Task: estimate the r²SCAN result for the 237Np nuclear gamma resonance (NGR) spectrum of InNpCl₅ (C2/c).
Answer: Np IS vs. NpAl₂ -2 mm/s

Task: estimate the r²SCAN result for the 237Np nuclear gamma resonance (NGR) spectrum of BaAlNpO₆ (P312).
Answer: Np IS vs. NpAl₂ -80 mm/s, signed quadrupole coupling constant (QCC) of Np 49.22 mm/s, Vzz(Np) 25.2 ×10²¹ V/m² and EFG asymmetry parameter η at the Np site 0.00

Q: What does r²SCAN give for the 237Np nuclear gamma resonance (NGR) spectrum of Rb₂LaNpO₆ (Fm-3m)?
A: The Np IS vs. NpAl₂ is -83 mm/s and the signed quadrupole coupling constant (QCC) of Np is 0.00 mm/s.

Task: estimate the r²SCAN result for the 237Np nuclear gamma resonance (NGR) spectrum of Rb₂BaNp₂O₇ (I4/mmm).
Answer: Np IS vs. NpAl₂ -35 mm/s